DFT results

* unsupported (100) nanosheet of 7 cation layers taken from cubic rock-salt MgO (Fm-3m), dopants in the surface cation layer: 1 Zn for Mg in a bare 3×3 cell of 79 Å²: one-shot HSE06 on r2SCAN+rVV10 orbitals and geometries (remark: the same calculation in r2SCAN+rVV10 missed its lab check) segregation energy from the film's middle (negative if favorable) -0.211 eV per Zn
* freestanding ZrO₂ membrane with (101) faces and 6 cation layers, derived from the tetragonal P42/nmc polymorph, indices referred to a 3.6 × 3.6 × 5.2 Å cell, clean surfaces, 1 Zn substituting for Zr and 1 O vacancy per 45 Å² surface cell, dopants in the second cation layer from the surface: one-shot HSE06 on r2SCAN+rVV10 orbitals and geometries (remark: the same calculation in r2SCAN+rVV10 missed its lab check; the doped film is only metastable with the dopants in the middle; includes a rearrangement of a face with the dopants in the middle) segregation energy from the film's middle (negative if favorable) -1.107 eV per Zn